DFT results

formula	symmetry	method	calculated direct gap E_g,dir [eV]
rhombohedral AlB2Ga2N5	R3m	rVV10	2.684